With TPSS, we obtain for a HfSiO4(10-10) slab (P63mc) (film 5.1 angstroms in thickness) an IP of 7.64 eV.
With r2SCAN, we obtain for hexagonal InN an a-axis length of 3.551 angstrom, a c of 5.728 angstrom, a mass density of 6.840 g/cm³, an avg. NN distance r_NN of 2.163 angstrom and a shortest interatomic contact of 2.163 angstrom. In the lab, InN (P63mc) shows a = 3.54, c = 5.7 Å and a density of 6.88 g/cm³ (hexagonal, 298 K).
Calculations on YLaO2H2 (P4/nmm) with LDA (remark: doubtful: it includes the strain energy of another functional's geometry) yield a formation energy from the elements of -2.49 eV atom⁻¹.
With PBE+D3(BJ), we obtain for a 2D form of Ga2SeS (R3m) (3 layers thick) a cleavage energy of 0.30 J/m2.
Calculations on Ir3Ce (R-3m) with PET-OMat-S (machine-learned potential) yield a formation energy from the elements of -0.61 eV atom⁻¹.
With HSE06@PBE, we obtain for YTlS2 (R-3m) a calculated VBM–CBM gap of 2.03 eV.
Calculations on Si2Ge3C7 (Cm) with r2SCAN yield a formation energy from the elements of 0.66 eV atom⁻¹.
Calculations on the (001) surface of theta-Al2O3 (C2/m) (10.9 Å film) with r2SCAN+D4 yield an IP of 6.90 eV.
With PBEsol, we obtain for the (11-20) surface of Zn4SSe3 (R3m) (9.8 Å film) an avg. NN distance r_NN of 2.356 angstrom, a film thickness t from the outermost nuclear positions of 8.344 angstrom and a shortest interatomic contact of 2.245 angstrom.
Calculations on Ta2ScLaO8 (Cm) with HSEsol yield a calculated VBM–CBM gap of 4.91 eV.
With HSE06@PBE, we obtain for a ZnHgCdTe3(100) slab (Imm2) (film 6.7 angstroms in thickness) a calculated VBM–CBM gap of 1.83 eV.
With rev-vdW-DF2, we obtain for a KH(110) slab (Fm-3m) (film 11.9 angstroms in thickness) an electron affinity (EA) of 1.34 eV.
With PBE+D3(BJ), we obtain for a 2D form of MoWNbS6 (Cm) (2 layers thick) an E_vac − E_F of 5.88 eV.
With MACE-MPA-0 (machine-learned potential), we obtain for Nb2Se8I (I422) a max. Γ phonon freq. (computed cell) of 275.4 cm⁻¹.
Calculations on a 2D form of ZrHf2S6 (R-3) (2 layers thick) with optB86b-vdW yield an IP of 6.47 eV.
With PBEsol, we obtain for a sheet of AlN an electron affinity (EA) of 2.46 eV.
Calculations on ZrHfCN (R3m) with PBE yield a DOS within ~0.2 eV of E_F of 0.247 states/eV per atom and an average v_F of 8.362 10⁵ m/s.
With SevenNet-0 (machine-learned potential), we obtain for a B1 HfN(110) slab (film 8.0 angstroms in thickness) a surface energy σ of 2.14 J/m2.
With PBE+D3(BJ), we obtain for TiHfCl8 (P2) a formation energy from the elements of -1.81 eV atom⁻¹.
Calculations on a neutral Ag antisite on the Al site (Ag_{Al}) in AlAgTe2 (R-3m) (52 atoms per supercell) with PBE yield a DOS within ~0.4 eV of E_F of 0.376 states/eV per atom.
With r2SCAN, we obtain for a Li-on-Mg substitution (Li_{Mg}) in Bi2Mg2Ca (P-3m1) (substituted fraction x = 1/12) a substitution energy of 0.16 eV.
Calculations on AlB2-type NbB2 with PBEsol yield a DOS within ~0.4 eV of E_F of 0.321 states/eV per atom.
With rSCAN, we obtain for a BN(110) slab (F-43m) (film 5.1 angstroms in thickness) an electron affinity (EA) of 3.66 eV. In experiments on BN (cubic, F-43m), the electron affinity is -0.3 eV.
Calculations on a neutral Ge vacancy in beta-Ge3N4 (P63/m) (28-atom cell) with PBEsol yield a mean radial displacement of the defect's first coordination shell (positive outward) of 0.021 angstrom and a maximum change in position of a host atom of 0.237 angstrom.